Computed values

Formula	Space group	Case	Functional	Remark	Result	experiment
Ti$_{5}$MoN$_{6}$	C2/m	S in dilute solid solution	r2SCAN meta-GGA	it replaces N; with a chemical potential of -1.09 eV for the replaced atom	heat of solution ΔH$_{sol}$ from the pure element 1.46 eV	-
MgCd$_{3}$O$_{4}$	P$\bar{4}$3m	fluorine substituting for oxygen (F$_\text{O}$)	HSE06 hybrid DFT	-	donor level (1+/0) above E$_{v}$ 1.80 eV; donor level (1+/0) below E$_{c}$ 0.03 eV	-
(100)-oriented half-Heusler MgAuSn surface	-	terminated by half a layer of Au over MgSn	r2SCAN meta-GGA	-	surface energy 0.99 J m⁻²	-
CdGaAsS	R3m	missing gallium atom (v$_\text{Ga}$)	r2SCAN with HSE06 band edges	-	no. of unpaired electrons for defect charge +3 0.00; no. of unpaired electrons for defect charge +1 0.00; no. of unpaired electrons for defect charge -2 1; no. of unpaired electrons for defect charge -3 0.00	-
Cu3TaTe3Se	R3m	(10-11) surface, ending in half a plane of Cu over 2 Te, from the bulk band edges	HSE06 hybrid DFT	-	electron affinity 2.87 eV	-
MgMoN2	P63/mmc	(10-11) surface, ending in Mg over Mo	r2SCAN meta-GGA	-	E$_{vac}$ − E$_{F}$ 3.66 eV	-
(110)-oriented AgCd$_{2}$InS$_{4}$ surface	I$\bar{4}$2m	terminated by Cd$_{2}$S$_{2}$ over AgInS$_{2}$, from the bulk band edges	HSE06 hybrid DFT	-	E$_{vac}$ − E$_{VBM}$ 6.53 eV	-
(001)-oriented Ba$_{5}$SrMg$_{4}$ surface	P4/mmm	terminated by Sr over Ba	r2SCAN meta-GGA	-	E$_{vac}$ − E$_{F}$ 2.53 eV	-
(11$\bar{2}$0)-oriented Sr$_{4}$RhO$_{6}$ surface	R$\bar{3}$c	terminated by 2 Sr over 2 O	r2SCAN meta-GGA	-	tensile surface stress τ averaged over in-plane directions 0.1 N/m	-
HfTi$_{3}$O$_{8}$	P$\bar{1}$	missing oxygen atom (v$_\text{O}$), 2i, frac. coords. 0.42 0.63 0.65, growth conditions minimizing the defect's E$_{form}$	r2SCAN with HSE06 band edges	further charges may be stable	defect formation energy of the +2 charge state for E$_{F}$ at the valence band edge -5.21 eV; defect formation energy of the +1 charge state for E$_{F}$ at the valence band edge -2.06 eV	-
P$_{4}$ON$_{6}$	Pnnm	interstitial copper (Cu$_\text{i}$), chemical potentials set by the host's decomposition products	r2SCAN with HSE06 band edges	further charges may be stable	E$_{form}$ (E$_{F}$ at midgap) 2.95 eV	-
Hf$_{2}$Ti$_{2}$C$_{3}$	C2/m	neutral missing carbon atom (v$_\text{C}$), 2a position, fractional coordinates 0, 0, 0, carbon-rich environment	r2SCAN meta-GGA	-	formation energy of the unrelaxed defect 2.65 eV; change in total magnetization 0.0 μB	-
zinc-blende InP	F-43m	(100) surface, ending in half a plane of In over P, from the bulk band edges	r2SCAN+rVV10	-	E$_{vac}$ − E$_{VBM}$ 4.94 eV	ionisation energy 5.65 eV ((100) face, cleaned and annealed surface, UV photoemission)
Ge$_{0.267}$Hg$_{0.733}$Te	F$\bar{4}$3m	randomly mixed alloy	r2SCAN+rVV10	The cell didn't keep the structure that is given, since its atoms moved up to 1.0 Å from their sites and it was strained by 5%, so its values are those of a distorted form	ΔE$_{f}$ -0.05 eV/atom	-
YSeF	P21/m	S on F's site, site 2e at 1.02 0.25 0.55	r2SCAN with HSE06 band edges	-	no. of unpaired electrons for defect charge +1 0.00; no. of unpaired electrons for defect charge 0 1; no. of unpaired electrons for defect charge -1 0.00	-
ecandrewsite (zinc metatitanate)	-	lithium substituting for zinc (Li$_\text{Zn}$)	r2SCAN with HSE06 band edges	-	transition level (1+/1-) above E$_{v}$ 0.67 eV; transition level (1+/1-) below E$_{c}$ 4.10 eV	-